{"compound": "Mo4CrSi3", "space_group": "I4/mcm", "method": "DFT-r2SCAN", "bulk modulus [GPa]": 232}
{"compound": "intermetallic YPdGa4", "space_group": "Cmcm, orthorhombic", "method": "DFT-r2SCAN", "bulk modulus [GPa]": 95}
{"compound": "intermetallic Sr5Al4", "space_group": "C2/m, monoclinic", "method": "DFT-r2SCAN", "bulk modulus [GPa]": 26}
{"compound": "Hf15SiO32", "space_group": "P1, triclinic", "method": "DFT-r2SCAN", "bulk modulus [GPa]": 196}
{"compound": "intermetallic FePt12Al3", "space_group": "P4/mmm, tetragonal", "method": "DFT-r2SCAN", "bulk modulus [GPa]": 249}
{"compound": "intermetallic PaBe13", "space_group": "Fm-3c, cubic", "method": "DFT-r2SCAN", "bulk modulus [GPa]": 127}
{"compound": "strontium gallium phosphide Sr3Ga2P4", "space_group": "C2/c, monoclinic", "method": "DFT-r2SCAN", "bulk modulus [GPa]": 54}
{"compound": "intermetallic Y2Cu3Zn", "space_group": "Cm, monoclinic", "method": "DFT-r2SCAN", "bulk modulus [GPa]": 85}
{"compound": "intermetallic Pd2Au2Al", "space_group": "I4/mmm, tetragonal", "method": "DFT-r2SCAN", "bulk modulus [GPa]": 163}
{"compound": "bismuth magnesium oxide Bi4MgO9", "space_group": "P2/c, monoclinic", "method": "DFT-r2SCAN", "bulk modulus [GPa]": 92}
{"compound": "intermetallic HfCoCuIn", "space_group": "F-43m, cubic", "method": "DFT-r2SCAN", "bulk modulus [GPa]": 138}
{"compound": "intermetallic Mg3Ga8", "space_group": "C2/m, monoclinic", "method": "DFT-r2SCAN", "bulk modulus [GPa]": 58}
{"compound": "scandium cobalt nickel boride ScCoNiB2", "space_group": "I-4m2, tetragonal", "method": "DFT-r2SCAN", "bulk modulus [GPa]": 217}
{"compound": "intermetallic SrCa2Zn2", "space_group": "P4/mbm, tetragonal", "method": "DFT-r2SCAN", "bulk modulus [GPa]": 27}
{"compound": "BaAg(SO4)2", "space_group": "C2/m", "method": "DFT-r2SCAN", "bulk modulus [GPa]": 44}
{"compound": "Ag2Au3Zn4", "space_group": "C2/m", "method": "DFT-r2SCAN", "bulk modulus [GPa]": 121}
{"compound": "K2Co(HPO3)2·2H2O", "space_group": "C2/m, monoclinic", "method": "r2SCAN+U", "bulk modulus [GPa]": 33}
{"compound": "intermetallic Y4Rh3Ga", "space_group": "Pmm2, orthorhombic", "method": "DFT-r2SCAN", "bulk modulus [GPa]": 89}
{"compound": "copper indium sulfide", "space_group": "Pna2_1, orthorhombic", "method": "DFT-r2SCAN", "bulk modulus [GPa]": 73, "measured": "CuInS2 (chalcopyrite, I-42d): bulk modulus = 71.1 GPa"}
{"compound": "intermetallic Y5NiIr4", "space_group": "P4/mmm, tetragonal", "method": "DFT-r2SCAN", "bulk modulus [GPa]": 126}
{"compound": "YPd2Ag", "space_group": "P4/mmm", "method": "DFT-r2SCAN", "bulk modulus [GPa]": 118}
{"compound": "platinum aluminum silicide Pt5AlSi", "space_group": "P4/mmm, tetragonal", "method": "DFT-r2SCAN", "bulk modulus [GPa]": 237}
{"compound": "intermetallic Rh4Ir2Pt3", "space_group": "C2/m, monoclinic", "method": "DFT-r2SCAN", "bulk modulus [GPa]": 298}
{"compound": "rubidium platinum uranium selenide Rb2Pt3USe6", "space_group": "Fmmm, orthorhombic", "method": "r2SCAN+rVV10", "bulk modulus [GPa]": 28}
{"compound": "intermetallic CaIrZnGa", "space_group": "C2/m, monoclinic", "method": "DFT-r2SCAN", "bulk modulus [GPa]": 73}
{"compound": "intermetallic Li7Sn3", "space_group": "P2_1/m, monoclinic", "method": "DFT-r2SCAN", "bulk modulus [GPa]": 32}
{"compound": "yttrium iron nickel carbide Y2FeNiC", "space_group": "P4/mmm, tetragonal", "method": "DFT-r2SCAN", "bulk modulus [GPa]": 103}
{"compound": "intermetallic LaAu2Ga2", "space_group": "I4/mmm, tetragonal", "method": "DFT-r2SCAN", "bulk modulus [GPa]": 98}
{"compound": "calcium aluminum telluride CaAl4Te7", "space_group": "Pmn2_1, orthorhombic", "method": "r2SCAN+rVV10", "bulk modulus [GPa]": 19}
{"compound": "K4SiS4", "space_group": "P4_2/nmc, tetragonal", "method": "r2SCAN+rVV10", "bulk modulus [GPa]": 26}
{"compound": "rubidium tin oxide Rb2SnO2", "space_group": "P2_12_12_1, orthorhombic", "method": "DFT-r2SCAN", "bulk modulus [GPa]": 20}
{"compound": "Ba4YMo3O12", "space_group": "Immm", "method": "r2SCAN+U", "bulk modulus [GPa]": 157}